Calculations on C₁₅H₁₅MnN₄O₅ (P1̄) with r2SCAN+rVV10 yield a calculated least direct gap of 3.47 eV.